DD-r²SCANH with spin-orbit coupling predicts that Ba1 Cu1 Se3 Y1 (Pnma) has a theoretical band gap of 1.90 eV.

DFT-HSE06 predicts that In3 Li3 Se4 Si1 Te4 (P2) has a theoretical band gap of 2.66 eV.